Within BEEF-vdW, V3Rh2Pt3 in #6 (remark: doubtful: it includes the strain energy of another functional's geometry) is found to have an excess enthalpy over a mechanical mixture of Amm2 V3Rh5 and Amm2 V3Pt5 of -30.71 meV per atom.